Simulation summary

Within r2SCAN+rVV10, an O dangling bond (backed by one Hf) with added H near the interface of amorphous HfO2 on monolayer MoS2 (2.0 Å into the amorphous HfO2 from interface 1) (remark: one site in one model; shallow levels aren't counted; a lower structure may be missing) is found to have a most stable charge state from VBM to CBM of ML MoS2 of 0.00 e.